Calculated properties

Calculations on a Si vacancy near the HfSiO<sub>4</sub>/Si(001) interface (0.4 Å into the Si from interface 1, the upper (001) face of Si against HfSiO4, at a site bonded to 2 O + 2 Si) with HSE06 (remark: one site in one model; shallow levels aren't counted; includes a wider rearrangement of the stack) yield a Fermi-level-independent charge state within the band gap of Si of 0.00 e. With HISS, we obtain for a Si dangling bond (backed by three O) with As in place of the Si near the interface of SiO2 on Si(110) (4.3 Å into the a-SiO<sub>2</sub> from interface 2) (remark: one site in one model; shallow levels aren't counted) a Fermi-level-independent charge state within the band gap of Si of 0.00 e.